Computed values

With r2SCAN, for the best-conducting or the mean polarisation, we obtain for YB6 in Pm-3m, #221 an energy of the lowest plasmon for the best-conducting or the mean polarisation of 1.89 eV.

With r2SCAN, for the best-conducting or the mean polarisation, we obtain for Co3ScB2 in P6/mmm, #191 (remark: above a zero of ε1 at 2.70 eV that is too damped to count) an energy of the lowest plasmon for the best-conducting or the mean polarisation of 16.04 eV.